First-principles data

Task: estimate the GGA-PBEsol result for Ti5Co (Cmmm, no. 65).
Answer: cell volume per atom 15.2 A^3/atom